First-principles data

1. bare tetragonal W2N(001), of the β-Mo2N type, MoO2Cl2 adsorbed on a full inhibitor layer of (dimethylamino)trimethylsilane (bound by SiMe3(NMe2) → SiC5H14N* + ½ H2; 2.0 per nm²), less one molecule per cell,, 1.46 nm² cell: optB88-vdW//r²SCAN+rVV10 (remark: not checked against measurements; a better pose may have been missed; its electronic state is in doubt; the slab has a lower form) adsorption energy of the intact molecule, negative when bound -5.17 eV
2. Ru(0001) (clean surface), reaction Cu(dmap)2 → Cu(dmap)* + dmap* (Cu(dmap)2 = bis(1-dimethylamino-2-propoxo)copper), 1.57 nm² cell: r²SCAN+rVV10 (remark: this method missed its lab check on barriers; a higher saddle may lie on the way; the adsorbed molecule has a nearly broken bond) activation barrier from the adsorbed state 1.21 eV
3. amorphous MoO3 with 4.1 OH per nm² (a model of molybdenum's native oxide), carrying the product of O-H* + Mo(NMe2)4 → O-Mo(NMe2)3* + HNMe2, reaction Mo(NMe2)3* + H2 → MoH(NMe2)2* + HNMe2, 1.46 nm² cell: HSE06-D3(BJ)//r²SCAN+rVV10 (remark: not checked against measurements; one patch of a glass that a learned potential made; the precursor's own reaction is doubtful) reaction energy with the products still adsorbed, referenced to the separated reactants -0.31 eV
4. OH-terminated amorphous HfO₂ (6.7 OH nm⁻²), diethylzinc adsorbed on a full inhibitor layer of (dimethylamino)trimethylsilane (bound by SiMe3(NMe2) + H* → SiC3H9* + C2H7N; 2.5 per nm²), 1.19 nm² cell: transition-state theory on rev-vdW-DF2//r²SCAN+rVV10 (remark: not checked against measurements; one patch of a glass that a learned potential made; with estimated vibrations) log10[k_des,mol (s⁻¹)] at 150 °C 12.8
5. W(110) (clean surface), reaction [C4H9S]* + WOCl4 → Cl* + [C4H9S]WOCl3 at a full inhibitor layer of butanethiol (bound by BuSH → C4H9S* + ½ H2; 6.1 per nm²), 1.48 nm² cell, gas at 10 Pa: transition-state theory on r²SCAN+rVV10 (remark: not checked against measurements; from a constrained structure, not a true saddle; the adsorbed precursor is ionized, so this holds only at about one per cell; the top may be a constrained point on the way into the layer; with estimated vibrations) log10 of the pre-exponential factor for the reaction from the adsorbed state in s⁻¹ at 400 °C 12.2, log10 of the rate constant from the adsorbed state in s⁻¹ at 400 °C -17.2
6. clean NiSi(010) (Pnma setting, b the shortest axis), reaction MoO2Cl2 → MoOCl2* + O* at a full inhibitor layer of (dimethylamino)trimethylsilane (bound by SiMe3(NMe2) → SiC5H14N* + ½ H2; 0.9 per nm²), 1.13 nm² cell, gas at 10 Pa: transition-state theory on r²SCAN+rVV10 (remark: not checked against measurements; from a constrained structure, not a true saddle; the slab has a lower form; with estimated vibrations) Arrhenius activation energy for reaction from the adsorbed state (400 °C) 0.01 eV, log10 of the pre-exponential factor for the reaction from the adsorbed state in s⁻¹ at 400 °C 13.2, log10 of the rate constant from the adsorbed state in s⁻¹ at 400 °C 13.1, log k_b (base 10, backward reaction, s⁻¹) at 400 °C 11.3, base-10 logarithm of the per-site forward rate in s⁻¹ at 400 °C, assuming no reverse reaction 4.2
7. hydroxylated rutile SnO₂(110) (4.7 terminal and 4.7 bridging OH per nm²), reaction O-H* + RuCp2 → O-Ru(C5H5)* + CpH (RuCp2 = bis(cyclopentadienyl)ruthenium), 1.29 nm² cell: r²SCAN+rVV10 (remark: other bonds change too; sensitive to the slab's thickness) ΔE_ZPE of the transition state with respect to the isolated reactants 0.00 eV
8. bare TiN(100), reaction [C4H7O2]* + MoO2Cl2 → Cl* + [C4H7O2]MoO2Cl* at a full inhibitor layer of butanoic acid (bound by nPrCOOH → C4H7O2* + ½ H2; 5.6 per nm²), 1.78 nm² cell, gas at 10 Pa: transition-state theory on optB88-vdW//r²SCAN+rVV10 (remark: not checked against measurements; from a constrained structure, not a true saddle; in the adsorbed product the ligand only bridges to the surface; the constraint may raise the top; with estimated vibrations) log k_b (base 10, backward reaction, s⁻¹) at 400 °C 7.8
9. Cu(110) (clean surface), reaction [C6H6N]* + MoO2Cl2 → Cl* + [C6H6N]MoO2Cl at a full inhibitor layer of aniline (bound by aniline → C6H6N* + ½ H2; 3.7 per nm²), 1.08 nm² cell, gas at 10 Pa: transition-state theory on optB88-vdW//r²SCAN+rVV10 (remark: not checked against measurements; from a constrained structure, not a true saddle; the top may be a constrained point on the way into the layer; with estimated vibrations) lg(r_net / s⁻¹) per site, competing pathways excluded, T = 250 °C -0.5, lg(r_net / s⁻¹) per site, competing pathways excluded, T = 400 °C -0.5, lg(r_net / s⁻¹) per site, competing pathways excluded, T = 550 °C -0.4
10. Si(100)-(2×1), with one H on each dimer atom, carrying the product of Ru(dmbd)(CO)3 → Ru(dmbd)(CO)2* + CO, reaction Ru(dmbd)(CO)2* + H2 → RuH(CO)2(dmbd·H)* (and then RuC8H12O2 leaves to the gas), 1.18 nm² cell: rev-vdW-DF2//r²SCAN+rVV10 (remark: not checked against measurements; an approximate top, which may be no true saddle) activation barrier from the adsorbed state 1.24 eV, transition-state level, with the zero of energy at the separated reactants 1.17 eV
11. 4H-SiC(0001), with one H on each top Si atom, reaction Si-H* + MoF6 → Si-MoF5* + HF, 0.98 nm² cell, gas at 10 Pa: transition-state theory on rev-vdW-DF2//r²SCAN+rVV10 (remark: this method missed its lab check on sticking probabilities; an electron probably moves on adsorption; its electronic state is in doubt; on the hexagonally stacked one of this polytype's two terraces; with estimated vibrations) lg(r_net / s⁻¹) per site, competing pathways excluded, T = 150 °C -27.8, lg(r_net / s⁻¹) per site, competing pathways excluded, T = 250 °C -22.5, lg(r_net / s⁻¹) per site, competing pathways excluded, T = 350 °C -18.9, lg(r_net / s⁻¹) per site, competing pathways excluded, T = 450 °C -16.2
12. amorphous Al2O3 with 7.2 OH per nm², MoCl5 adsorbed on a full inhibitor layer of pinacolborane (bound by HBpin + H* → BC6H12O2* + H2; 2.7 per nm²), less one molecule per cell,, 1.11 nm² cell: transition-state theory on HSE06-D3(BJ)//r²SCAN+rVV10 (remark: not checked against measurements; one patch of a glass that a learned potential made; the slab has a lower form; with estimated vibrations) Arrhenius activation energy for molecular desorption (400 °C) 1.42 eV, log10[k_des,mol (s⁻¹)] at 250 °C 5.3, log10[k_des,mol (s⁻¹)] at 400 °C 8.4, log10[k_des,mol (s⁻¹)] at 550 °C 10.3
13. Rh(111) (clean surface), reaction MoCl5 → MoCl4* + Cl* at a full inhibitor layer of (dimethylamino)trimethylsilane (bound by SiMe3(NMe2) → SiC5H14N* + ½ H2; 2.0 per nm²), less one molecule per cell,, 0.99 nm² cell: optB88-vdW//r²SCAN+rVV10 (remark: not checked against measurements; its electronic state is in doubt; r2SCAN+rVV10's magnetism here may be an artefact) transition-state level, with the zero of energy at the separated reactants -3.76 eV, activation barrier from the adsorbed state 0.02 eV, E_TS(inhibited) − E_TS(uninhibited), each at its best site 0.33 eV, reaction energy with the products still adsorbed, referenced to the separated reactants -4.69 eV
14. bare NiAl(110) slab, MoO2Cl2 adsorbed on a full inhibitor layer of butanethiol (bound by BuSH → C4H9S* + ½ H2; 6.5 per nm²), 0.92 nm² cell: optB88-vdW//r²SCAN+rVV10 (remark: not checked against measurements) adsorption energy of the intact molecule, negative when bound -0.69 eV
15. Mo(110) (clean surface), reaction MoO2Cl2 → MoO2Cl2* (between the inhibitors) at a full inhibitor layer of CF3C2H4SH (bound by CF3C2H4SH → C3H4SF3* + ½ H2; 5.9 per nm²), 1.54 nm² cell: r²SCAN+rVV10 (remark: not checked against measurements; the inhibitors move aside, over an unknown barrier; the top may be a constrained point on the way into the layer) transition-state level, with the zero of energy at the separated reactants 2.65 eV, activation barrier from the adsorbed state 2.98 eV
16. disordered RuO₂ layer on Ru(0001), with 3.8 OH per nm² (a model of ruthenium's native oxide), (cyclopentadienyl)trimethoxohafnium adsorbed, 1.57 nm² cell: r²SCAN+rVV10 (remark: includes a change of the surface's moments; includes a rearrangement of the surface; one patch of a glass that a learned potential made) nearest-neighbour distance from the molecule's Hf to surface O 2.17 Å, nearest-neighbour distance from the molecule's O to surface Ru 1.98 Å, maximum Hf-O bond elongation upon adsorption 13 %, q_Bader of the adsorbed molecule 0.42 e